DFT results

rhombohedral Ga2Zn3Se6 (R3, #146), neutral Ga-site vacancy (site 2 of 2), 44-atom simulation cell | TASK (remark: doubtful: the moment doesn't fit the electron count, so bands are partly filled on this k-mesh) | total spin magnetic moment of the cell: 1.289 μB | largest atomic spin magnetic moment: 0.221 μB
tetragonal GeSi5N8 (I-4, #82), neutral N-site vacancy (next to 3 Si), 28-atom simulation cell | DFT-r2SCAN | total spin magnetic moment of the cell: 1 μB | largest atomic spin magnetic moment: 0.218 μB
SrCrF4 (I4/mcm), O substituting for F, 1 in 16 | LDA+U | total spin magnetic moment of the cell: 15 μB | largest atomic spin magnetic moment: 3.771 μB
monoclinic MnCaGe2O7 (C2, #5), Pb at the Ge position, site fraction 1/6 | DFT-PBEsol | total spin magnetic moment of the cell: 9 μB | largest atomic spin magnetic moment: 2.455 μB
InAl4BAs6 (P3m1), Sn substituting for As (site 4 of 6), 1 in 24 | DFT-r2SCAN (remark: doubtful: the moment doesn't fit the electron count, so bands are partly filled on this k-mesh) | total spin magnetic moment of the cell: 0.614 μB | largest atomic spin magnetic moment: 0.115 μB
monoclinic Mn2SCl2 (C2/m, #12), neutral Mn-site vacancy, 30-atom simulation cell | rVV10 | total spin magnetic moment of the cell: 3 μB | largest atomic spin magnetic moment: 4.311 μB
tetragonal PdCs2I2Br4 (I4/mmm, #139), S at the Br position, site fraction 1/16 | DFT-r2SCAN | total spin magnetic moment of the cell: 1 μB | largest atomic spin magnetic moment: 0.503 μB
monoclinic Zn3Mg2O5 (Cm, #8), Mn at the Zn position (site 1 of 2), site fraction 1/9 | DFT-r2SCAN | total spin magnetic moment of the cell: 5 μB | largest atomic spin magnetic moment: 4.404 μB
cubic TiCu3LiTe4 (P-43m, #215), Mn at the Li position, site fraction 1/4 | PBEsol+SOC | total spin magnetic moment of the cell: 4 μB | largest atomic spin magnetic moment: 3.746 μB | maximum magnitude of the site-projected orbital moment: 0.080 μB
orthorhombic CuGeO3 (Pmma, #51), Ga at the Cu position, site fraction 1/6 | rVV10 (remark: not the ground state; doubtful: two programs disagree under rVV10) | total spin magnetic moment of the cell: 4.056 μB | largest atomic spin magnetic moment: 0.573 μB
cassiterite (SnO2), Co at the Sn position, site fraction 1/8 | TM | total spin magnetic moment of the cell: 1 μB | largest atomic spin magnetic moment: 0.826 μB
triclinic MnRbO2 (P-1, #2), neutral O-site vacancy (site 6 of 6), 24-atom simulation cell | DFT-PBEsol (remark: not the ground state; doubtful: a missing or small moment may come from starting with too little spin, or none) | total spin magnetic moment of the cell: 24 μB | largest atomic spin magnetic moment: 3.364 μB
cubic SnNi7 (Fm-3m, #225), Pt at the Ni position (next to 12 Ni), site fraction 1/28 | MVS (remark: doubtful) | total spin magnetic moment of the cell: 14.9 μB
clinohedrite (CaH2ZnSiO5), N at the O position (site 5 of 5), site fraction 1/20 | DFT-PBEsol | total spin magnetic moment of the cell: 1 μB | largest atomic spin magnetic moment: 0.491 μB
monoclinic Mg2TeO5 (C2/c, #15), Sb at the Mg position, site fraction 1/12 | DFT (LDA) | total spin magnetic moment of the cell: 1 μB | largest atomic spin magnetic moment: 0.212 μB
Na4NiTeO6 (P-1), neutral O vacancy (site 3 of 6), 48-atom cell | DFT-PBEsol | total spin magnetic moment of the cell: 8 μB | largest atomic spin magnetic moment: 1.544 μB